Q: What does DFT-r2SCAN give for a (0001)-oriented GeMn3Ti2 surface (P6_3/mmc)?
A: The workfunction is 4.00 eV.

Q: What does r2SCAN+rVV10 give for a (21-30)-oriented CaGa5 surface (P6/mmm)?
A: The workfunction is 3.94 eV.

Task: estimate the DFT-r2SCAN result for a (110)-oriented Cu2SnZr surface (Fm-3m).
Answer: workfunction 4.56 eV

Q: What does r2SCAN+rVV10 give for a (102)-oriented AlC3Ho3 surface (Pmma)?
A: The workfunction is 2.86 eV.

Q: What does DFT-r2SCAN give for a (001)-oriented Co5GaMn4 surface (P4/mmm)?
A: The workfunction is 4.40 eV.

Q: What does DFT-r2SCAN give for a (221)-oriented C3N2Ti8 surface (C2/m)?
A: The workfunction is 3.72 eV.

Task: estimate the DFT-r2SCAN result for a (01-15)-oriented As2CdSn2 surface (R-3m).
Answer: workfunction 4.20 eV

Q: What does DFT-r2SCAN give for the (11-2) surface of Ta2NiAs (P21/m) (no spin)?
A: The workfunction is 4.38 eV.